PBE gives FeCu2PdN (space group P4/mmm) (remark: doubtful: the cell and its end members may not have kept one structure) an enthalpy of mixing ΔH_mix from the Pm-3m end members Cu3PdN and Fe3PdN of 25.93 meV atom⁻¹.